Computed values

Ba2SrZn in P4mm, (110) surface, 5.7 Å film by vdW-DF2 → D(E) averaged from about 0.2 eV below to about 0.2 eV above EF 1.416 states/eV per atom
W5Mo3 in R32, (10-10) surface, 10.2 Å film by optB88-vdW → D(E) averaged from about 0.2 eV below to about 0.2 eV above EF 0.891 states/eV per atom
Mg3Ni2In2(10-11) in R-3m, 11.5 Å slab by HSE → D(E) averaged from about 0.2 eV below to about 0.2 eV above EF 0.349 states/eV per atom
Sr2MgZn(110) in Fm-3m, 8.4 Å slab by HSE (remark: doubtful) → D(E) averaged from about 0.2 eV below to about 0.2 eV above EF 0.893 states/eV per atom
BaRhIrSn2 in I-4m2, (100) surface, 6.7 Å film by GGA-PBEsol (remark: doubtful) → D(E) averaged from about 0.2 eV below to about 0.2 eV above EF 0.506 states/eV per atom
Ni2AuIn2 in P4/mbm by r²SCAN → D(E) averaged from about 0.2 eV below to about 0.2 eV above EF 0.510 states/eV per atom
TiNbMo2N4 in P-6m2 by BEEF-vdW → D(E) averaged from about 0.2 eV below to about 0.2 eV above EF 0.426 states/eV per atom
Cu8Al3(100) in C2/m, 8.0 Å slab by vdW-DF3-opt2 (remark: doubtful) → D(E) averaged from about 0.2 eV below to about 0.2 eV above EF 0.358 states/eV per atom
Ti3WRu4(11-20) in R-3m, 10.8 Å slab by WC → D(E) averaged from about 0.2 eV below to about 0.2 eV above EF 0.642 states/eV per atom
NbIr8(110) in I4/mmm, 17.4 Å slab by HISS → D(E) averaged from about 0.2 eV below to about 0.2 eV above EF 0.681 states/eV per atom
MgLaCu in P-62m, (10-10) surface, 6.6 Å film by HSE → D(E) averaged from about 0.2 eV below to about 0.2 eV above EF 0.566 states/eV per atom
MnFe3PtNi3(010) in Imm2, 9.0 Å slab by HSE → D(E) averaged from about 0.2 eV below to about 0.2 eV above EF 0.272 states/eV per atom, DOS spin polarization near EF -14.14 %, maximum atom-resolved spin moment 4.403 Bohr magnetons